r2SCAN meta-GGA gives AlFe₃Zr₂ (space group P6₃/mmc, no. 194) a lead of the lowest order, collinear or not, over parallel spins of 15 meV per magnetic atom.
r2SCAN meta-GGA predicts that Zr5MnSb2 (space group I4/mcm) has a lead of the lowest order, collinear or not, over parallel spins of 39 meV per magnetic atom.